rev-vdW-DF2//r²SCAN+rVV10 gives SiMe3(NMe2) adsorbed on fluorinated monoclinic HfO2(-111), with 18.3 F per nm² (coverage 0.76 per nm², intact) (remark: not checked against measurements; the surface is metastable, as it has a lower form; a bond of the surface opens) an E_ads (negative for stable adsorption) of -1.20 eV.
HSE06-D3//r²SCAN+rVV10 predicts that atomic F adsorbed on bare α-quartz SiO2(0001), closed by siloxane bridges (adsorbate surface density 0.70 × 10¹⁸ m⁻²) (remark: not checked against measurements; a bond of the surface opens) has an E_ads (negative for stable adsorption) of -1.83 eV and an E(adsorbate/surface) − E(surface) − ½E(F₂) of -1.06 eV.